Simulation summary

a Ge DB (Si3≡Ge•) near the relaxed-Si0.75Ge0.25(001)/SiO2 interface (0.5 Å into the Si0.75Ge0.25 from interface 2, total charge 0, reaction: Ge• + H2 → Ge-H + H) was studied in RPBE (remark: one path at one site in one model; the released atom ends up bonded, not free; the same calculation in HSE06 missed its lab check), where its apparent activation energy relative to the separated neutral dangling bond and gas-phase H2 equals 1.20 eV, its FS energy referenced to the separated reactants, neutral dangling bond and gas-phase H2 equals 0.46 eV and its energy of the separated products relative to the separated reactants equals 1.50 eV.
one N atom replacing one O atom in amorphous In-Ga-Zn oxide (In:Ga:Zn atomic ratio 2:1:2) (O site with d(O–Zn) = 1.97 Å and d(O–In) = 2.04, 2.09 Å in the defect-free cell, ε_F at CBM, μ = ½E(N2) and ½E(O2)) was studied in DD-PBE0 (remark: a learned potential made the glass; not checked against measurements, and a related check on crystals missed; one site in one model), where its formation energy of the defect in the +1 charge state equals 5.81 eV and its formation energy of the defect in the -1 charge state equals 4.21 eV.
Within r2SCAN+rVV10, a single Ir adatom at an A step (with a square microfacet), with Cu in every second site of its edge, of Ir(111) (remark: the added element's arrangement is assumed) is found to have a nearest-neighbour distance to Ir at the foot of the step of 2.51 angstrom, an AIM atomic charge at the step's foot of -0.12 e and a Hirshfeld local magnetic moment magnitude at the bottom of the step of 0.48 μB.
Within r2SCAN+rVV10, single Al atom on freestanding monolayer 1H-WS2 with one W and its six coordinating S atoms removed (at the site where it adsorbs) is found to have a net Bader charge of Al of 0.57 e, a Hirshfeld magnetic moment of Al of 0.04 μB, a total magnetic moment of 1 μB and a shortest Al-W distance of 2.97 angstrom.
Within harmonic transition-state theory on RPBE//rev-vdW-DF2, the bond scission of adsorbed CH3NHCHC that gives CH2NHCHC* and H* on nickel (111) is found to have a log10 of the forward rate coefficient in s⁻¹ at 200 °C of 6.2, a log10 of the forward rate coefficient in s⁻¹ at 300 °C of 7.5, a log10 of the forward rate coefficient in s⁻¹ at 400 °C of 8.4 and a log₁₀(k_−1/s⁻¹), reverse step, per site with θ = 1 for each reacting adsorbate, T = 300 °C of 8.3.
Within harmonic transition-state theory on RPBE//rev-vdW-DF2, the dissociation step *CHCHCHCC → *CHCHCH + *C2 on the Al-terminated (001) facet of theta-phase CuAl2 is found to have a log10 of the forward rate coefficient in s⁻¹ at 200 °C of 3.8, a log10 of the forward rate coefficient in s⁻¹ at 300 °C of 5.5, a log10 of the forward rate coefficient in s⁻¹ at 400 °C of 6.7 and a log₁₀(k_−1/s⁻¹), reverse step, per site with θ = 1 for each reacting adsorbate, T = 300 °C of 5.8.
Within r2SCAN+rVV10 with PBEsol's Born charges and ε∞, anatase-phase TiO2 in which tin replaces 1 of the titanium atoms in 8 formula units ((101) film at +2% biaxial strain, space group Cm, the ideal anatase cell's axes, single domain at 0 K and fixed strain) (remark: this method missed its lab check) is found to have a large-signal ε_r (E ⊥ film plane, ±1 MV/cm) of 43.1, an out-of-plane polarization change ΔP_⊥ under a field of 1 MV/cm applied in the stiffer sense of 3.70 μC cm⁻² and a stored energy density at an out-of-plane field of 1 MV/cm in the stiffer direction of 1.83 J/cm³.
Ge-doped wurtzite AlN with Ge on 18.8% of cation sites and charge-compensating vacancies on 6.25% of cation sites (unstressed, disorder represented by a single Al36Ge9N48 quasirandom cell) was studied in r2SCAN+rVV10 (remark: this method missed its lab check), where its ε_∞,⊥ equals 4.41 and its high-frequency dielectric constant parallel to the c axis equals 4.57.
the gas-phase reaction Se(SiH3)2 → Se(SiH3) + SiH3 was studied in ωB97M-V//PBE0-D3(BJ), where its enthalpy of bond dissociation at 298 K equals 317.7 kJ/mol, its free energy change ΔG for the reaction at 298 K, 1 bar equals 273 kJ/mol, its free energy change ΔG for the reaction at 500 K, 1 bar equals 241 kJ/mol and its free energy change ΔG for the reaction at 700 K, 1 bar equals 209 kJ/mol.
Within DFT (LDA), layer-ordered wurtzite AlN with B on 25% of cation sites, all in every second (0001) cation layer (Al36B12N48 cell at zero stress, most favorable ferroelectric switching path found without constraints in 48 formula units) (remark: not checked against measurements) is found to have an activation barrier for ferroelectric switching of 87.4 meV per formula unit.
the reaction of [Ti(OH)4(H2O)2] with C2F3O2⁻ and H⁺ in water to give [TiO(C2F3O2)(OH)(H2O)3] and H2O (ligand, in any protonation state: trifluoroacetate) was studied in PBE0-D3(BJ)/SMD//B3LYP-D4 with no outer waters and a literature proton hydration energy (remark: not checked against measurements, and ωB97M-V/SMD's mean absolute error on binding constants is 8.1 log units), where its logarithm of the equilibrium constant (log_10 K) at 25 °C equals 5.7.
Within rev-vdW-DF2, the reaction Rh(EtCp)(CO)2(g) → Rh(s) + cyclo[C(CHCH3)CHCHCHCH](g) + 2 CO(g) + 1/2 H2(g) (remark: this method missed its lab check, putting depositions too far uphill) is found to have a ΔE_elec of reaction of 2.54 eV, a reaction free energy at 200 °C with each gas at 1 bar of 0.55 eV, a reaction free energy at 300 °C with each gas at 1 bar of 0.19 eV and a reaction free energy at 400 °C with each gas at 1 bar of -0.17 eV.